Computed values

Q: What does HSE06 ΔSCF on r²SCAN+rVV10 geometries give for a surface Hf atom (bonded to 6 O, and to Cl of the adsorbate; 1.8 Å below the adsorbate-free surface's top heavy atom; one of 2 alike) beside intact adsorbed Si(nPr)Cl3 on hydroxylated m-HfO₂(-111) slab with 2.3 singly coordinated and 2.3 bridge-bonded OH groups per nm² of surface (adsorbate coverage of 0.76 per nm²) (remark: its lab check passed, but had no case like this; its calibration, in a metal, may not carry over; at best metastable, as a reacted form is lower; less sure for a transition metal in a compound)?
A: The Hf 4f7/2 BE (vs. E_vac of the adsorbate-free surface, one-point calibration to experiment) is 21.38 eV.